Calculated properties

With r²SCAN, we obtain for tetragonal WSi2 in I4/mmm, tetragonal an average Bader charge of W of 0.08 e and an average Bader charge of Si of -0.04 e.